Task: estimate the HSE result for Zn on Si's site in α-quartz SiO2 [P3221] (charge -1, spin 1/2, about C2 symmetry, nucleus: O with 1 Si at 1.59 Å and 1 Zn at 1.86 Å, with the most spin, mean of 4 alike) (remark: the sign means little, as η is near 1).
Answer: eQV_zz/h at the ¹⁷O nucleus 4.53 MHz and nuclear quadrupole coupling asymmetry η 0.98

Task: estimate the r²SCAN on HSE06 geometries result for ruthenium at the hafnium position (RuHf) in monoclinic HfO₂ (charge 0, spin 1, about C1 symmetry, nucleus: O with 1 Ru at 2.11 Å and 3 Hf at 2.15 to 2.27 Å, 2.11 Å from the atom with the most spin).
Answer: eQV_zz/h at the ¹⁷O nucleus -2.76 MHz and Voronoi spin population of the atom 0.053 electrons

Task: estimate the r²SCAN on HSE06 geometries result for an oxygen self-interstitial (Oᵢ) in corundum (Al₂O₃) (charge +1, spin 1/2, about C1 symmetry, nucleus: O with 4 Al at 1.87 to 2.03 Å, 3.47 Å from the atom with the most spin).
Answer: eQV_zz/h at the ¹⁷O nucleus 2.19 MHz and Voronoi spin population of the atom 0.025 electrons